First-principles data

Q: What does r²SCAN give for Fe₃GaSn₂ (P6/mmm, #191)?
A: The largest site-resolved magnetic moment is 2.47 Bohr magnetons, the saturation magnetization is 0.00 T, the absolute spin polarisation at the Fermi level is 0.00 % and the ferromagnetic stabilization energy relative to the lowest competing magnetic order is -15 meV per magnetic atom.